{"compound": "cubic CsSnBr3", "space_group": "Pm-3m, #221", "method": "GW (G0W0 from PBE)", "calculated energy band gap [eV]": 1.1}
{"compound": "SnGeSi14", "space_group": "P-42m", "method": "HSE06@PBE", "calculated energy band gap [eV]": 0.9}
{"compound": "monoclinic Ga6AlAs6Sb", "space_group": "Cm, #8", "method": "HSE06@PBE", "calculated energy band gap [eV]": 1.0}
{"compound": "RuCoNiSi6", "space_group": "P3m1", "system": "+1.5% biaxial strain in the (0001) plane", "method": "optB88-vdW", "calculated energy band gap [eV]": 0.0}
{"compound": "Cd3Ga2SnO8", "space_group": "Cm", "method": "DFT (PBE)", "calculated energy band gap [eV]": 0.4}
{"compound": "tetragonal ScP2S4Cl", "space_group": "P4/mmm, #123", "method": "SCAN", "calculated energy band gap [eV]": 0.0}
{"compound": "trigonal ordered W0.25Mo0.75Se1.25Te0.75", "space_group": "P3m1, #156", "method": "HSE06@PBE", "calculated energy band gap [eV]": 0.9}
{"compound": "trigonal MgCdZnTe3", "space_group": "P3m1, #156", "method": "PBE+D3(BJ)", "calculated energy band gap [eV]": 1.1}
{"compound": "trigonal ordered K0.5Li0.5S", "space_group": "P3m1, #156", "method": "HSE06 hybrid DFT", "calculated energy band gap [eV]": 2.5}
{"compound": "CsCl-type CsAu", "space_group": "Pm-3m, #221", "measured": "optical gap = 2.6 eV (CsCl type, 298 K)", "method": "HSE06 hybrid DFT", "calculated energy band gap [eV]": 1.3}
{"compound": "orthorhombic W2IrPt", "space_group": "Pmm2, #25", "system": "-0.75% biaxial strain parallel to (100)", "method": "WC", "calculated energy band gap [eV]": 0.0}
{"compound": "monoclinic ordered Sn0.25Ge0.75Se", "space_group": "Pm, #6", "system": "+0.75% biaxial strain parallel to (001)", "method": "HSE06@PBE", "calculated energy band gap [eV]": 1.1}
{"compound": "chalcopyrite AgGaSe2", "space_group": "I-42d", "measured": "band gap = 1.83 eV (chalcopyrite, 300 K)", "method": "HSE06@PBE", "calculated energy band gap [eV]": 1.3}
{"compound": "monoclinic Cu3PS4", "space_group": "Pc, #7", "method": "r2SCAN meta-GGA", "calculated energy band gap [eV]": 0.0}
{"compound": "AgAlMo2O8", "space_group": "P2", "method": "HSE06@PBE", "calculated energy band gap [eV]": 2.7}
{"compound": "orthorhombic Ti2PdPtGeSi", "space_group": "Pmm2, #25", "method": "PBE0", "calculated energy band gap [eV]": 1.9}